Computed values

ZnSiSe3 (Cm), at 1.5 GPa / rVV10 / m<sub>h</sub>* (harmonic average over directions): 0.492 m_e
tetragonal Mo<sub>2</sub>O<sub>12</sub>TeW (I4mm), +3% biaxial strain in the (001) plane, other dimensions held / PBE (remark: doubtful) / m<sub>h</sub>* (harmonic average over directions): 1.699 m_e
cubic CaHfO<sub>6</sub>SrZr (F-43m) / revTPSS (remark: doubtful) / m<sub>h</sub>* (harmonic average over directions): 1.229 m_e
monoclinic In<sub>2</sub>N<sub>5</sub>Sc<sub>3</sub> (C2/m), -0.5% uniaxial strain along [001] / PBE (remark: doubtful: the differences between the cells may be largely numerical noise or rounding) / m<sub>h</sub>* (harmonic average over directions): 0.489 m_e
rhombohedral barium titanate, +2% biaxial strain in the (0001) plane, other dimensions held / AM05 / m<sub>h</sub>* (harmonic average over directions): 1.394 m_e / strain energy E<sub>s</sub>: 8.824 meV atom⁻¹ / mean in-plane stress σ<sub>∥</sub> (positive = tensile): 5.480 GPa
tetragonal Hf<sub>3</sub>O<sub>8</sub>Zr (P-4m2), -1.2% biaxial strain in the (001) plane / LDA / m<sub>h</sub>* (harmonic average over directions): 1.084 m_e / strain energy E<sub>s</sub>: 6.194 meV atom⁻¹ / mean in-plane stress σ<sub>∥</sub> (positive = tensile): -7.905 GPa
hexagonal As<sub>3</sub>Ca<sub>5</sub>H (P6<sub>3</sub>/mcm), +1% biaxial strain in the (0001) plane / PBE / m<sub>h</sub>* (harmonic average over directions): 0.201 m_e / strain energy E<sub>s</sub>: 1.808 meV atom⁻¹ / mean in-plane stress σ<sub>∥</sub> (positive = tensile): 1.286 GPa
orthorhombic Cu<sub>3</sub>NbS<sub>2</sub>Se<sub>2</sub> (Cmm2) / PBE / m<sub>h</sub>* (harmonic average over directions): 0.690 m_e
rhombohedral BrClK<sub>2</sub>O<sub>6</sub> (R3m) / LDA / m<sub>h</sub>* (harmonic average over directions): 2.052 m_e
SnSi6C7 (I-4m2), -2% biaxial strain in the (001) plane / PBE (remark: doubtful) / m<sub>h</sub>* (harmonic average over directions): 0.762 m_e
rhombohedral In<sub>4</sub>SSe<sub>3</sub> (R3m), at 1 GPa / PBE+D3(BJ) (remark: doubtful: the gap is so narrow that the bands may be inverted) / m<sub>h</sub>* (harmonic average over directions): 0.086 m_e
SnGeSi2O8 (P2/m) / PBEsol / m<sub>h</sub>* (harmonic average over directions): 1.351 m_e
SiC (P-6m2), +1% uniaxial strain along [1-100] / rev-vdW-DF2 (remark: doubtful) / m<sub>h</sub>* (harmonic average over directions): 0.727 m_e [measured: unstrained SiC (phase not stated): hole mass = 1 m_e]
Mg2SnGeN4 (Pc), +2% uniaxial strain along [001], other dimensions held / PBEsol / m<sub>h</sub>* (harmonic average over directions): 0.484 m_e / strain energy E<sub>s</sub>: 3.515 meV atom⁻¹ / stress along the uniaxial loading direction (positive for tension): 4.568 GPa
AlIn4GaTe3Se3, two-dimensional crystal / PBE / m<sub>h</sub>* (harmonic average over directions): 2.682 m_e
rhombohedral GaN<sub>5</sub>Sc<sub>2</sub>Y<sub>2</sub> (R3m), -3% biaxial strain in the (0001) plane / PBEsol (remark: doubtful: the gap is so narrow that the bands may be inverted) / m<sub>h</sub>* (harmonic average over directions): 0.483 m_e
VReS4, two-dimensional structure, +1% biaxial strain in its plane / LDA (VWN) / m<sub>h</sub>* (harmonic average over directions): 2.338 m_e
orthorhombic Ca<sub>3</sub>Mn<sub>2</sub>O<sub>7</sub> (Cmc2<sub>1</sub>), -1.5% uniaxial strain along [001] / PBEsol (remark: doubtful) / m<sub>h</sub>* (harmonic average over directions): 2.856 m_e
rhombohedral Cd<sub>2</sub>GeO<sub>6</sub>Sn (R3) / revPBE / m<sub>h</sub>* (harmonic average over directions): 2.064 m_e
monoclinic MoS<sub>3</sub>SeW (Cm), -0.75% biaxial strain in the (100) plane / PBE / m<sub>h</sub>* (harmonic average over directions): 0.824 m_e
BaPbZrHfO6 (Pmmm), on the lattice of BaPbZrTiO6 / PBE / m<sub>h</sub>* (harmonic average over directions): 0.508 m_e
CdTiNSb (P3m1) / PBE / m<sub>h</sub>* (harmonic average over directions): 0.963 m_e
hexagonal yttrium scandate (P6<sub>3</sub>/mmc), -0.8% uniaxial strain along [1-100] / PBE (remark: doubtful) / m<sub>h</sub>* (harmonic average over directions): 1.411 m_e
PbSi5C6 (P3m1) / GLLB-SC / m<sub>h</sub>* (harmonic average over directions): 0.698 m_e